Calculated properties

Q: What does DFT (LDA) give for HgZnPI in Pmm2, No. 25 (-1% (001) biaxial strain)?
A: The hole mass (harmonic mean over directions) is 0.331 m_e, the energy relative to the unstrained cell is 1.300 meV/atom and the mean in-plane stress, positive in tension is -0.793 GPa.

Q: What does DFT (PBE) give for PdAu4Cu3Sn4 in C2/m, No. 12 (uniaxial [001] strain of -3.6%, laterally clamped)?
A: The calculated band gap is 0.00 eV.